r2SCAN predicts that Ni at the fcc Cu Σ5 (310)[001] symmetric tilt GB (solute concentration at the boundary of 1 atom/0.81 nm²) (remark: not checked against measurements) has a solute segregation energy at the fracture surface, lowest-energy site of both surfaces, relative to a substitutional site in bulk Cu (negative means attraction to the surface) of -0.01 eV. r2SCAN gives Cl at the coincidence interface of Cu(111) with C-terminated 3C-SiC(-1-1-1) (one solute atom per 0.72 nm², matched at 13:9 surface cells, rotated by 13.9°, SiC strained by -1.4% and -1.4%) (remark: not checked against measurements; an idealized interface, with no sites tried inside the SiC; includes a transfer of charge that parted faces wouldn't have) a free-surface segregation energy of a solute from a substitutional site in bulk Cu to the SiC fracture surface (negative if bound) of -3.62 eV.